Simulation summary

Calculations on a free-standing (110) film of 8 cation layers cut from polar orthorhombic (Pca21) HfO2 (polar axis c, with 3 HCl taken up on each face per 36 Å² cell) with r2SCAN+rVV10 (remark: not checked against measurements; some molecules are loosely bound and turn easily; sensitive to the arrangement of H) yield an average bond length in cation layer 7 from the surface with the higher vacuum level of 2.141 Å and an average bond length in cation layer 8 from the surface with the higher vacuum level of 2.208 Å.

Calculations on a free-standing (101) slab of polar orthorhombic (Pca21) Hf₀.₅Zr₀.₅O₂ with 8 cation layers (polarization along c, Hf and Zr on alternating planes, (1×2) surface cell of 74 Å² with 3 extra F⁻ on the positive side and 3 F on O sites on the negative side) with r2SCAN+rVV10 (remark: not checked against measurements) yield a mean bond length in cation plane 7 from the P+ surface of 2.136 Å and a mean bond length in cation plane 8 from the P+ surface of 2.034 Å.

Calculations on a free-standing (101) slab of polar orthorhombic (Pca21) ZrO₂ with 8 cation layers (P along [001], double-sided H₂O adsorption (2 per face) with 1 H⁺ removed at P+ and re-adsorbed at P−, all per 37 Å² cell) with r2SCAN+rVV10 (remark: not checked against measurements) yield a mean bond length in cation plane 7 from the P+ surface of 2.151 Å and a mean bond length in cation plane 8 from the P+ surface of 2.131 Å.